{"compound": "(118) Bi₃O₂S₃ surface", "space_group": "#139", "system": "outermost layer S, subsurface Bi, Bi and O₂S₂", "method": "r2SCAN+rVV10", "isotropic surface stress f (tensile positive) [N/m]": -0.5}
{"compound": "(100) CaV₃O₇ surface", "space_group": "#62", "system": "outermost layer Ca, subsurface 2 O, O and 2 V", "method": "r2SCAN+U", "surface energy γ [J/m^2]": 0.8}
{"compound": "Ba₄GeAsP₃", "space_group": "#218", "system": "substitutionally disordered alloy", "method": "HSE", "theoretical bandgap energy [eV]": 1.6}
{"compound": "2-MnP₄", "system": "N_P defect, 2i site at (0.4, 0.3, 0.96), under the growth conditions most favorable for the defect", "method": "r2SCAN with HSE06 band edges", "E_form at the VBM (q = 0) [eV]": 2.29, "E_form at the VBM (q = -1) [eV]": 3.50, "E_form at the VBM (q = -2) [eV]": 4.82}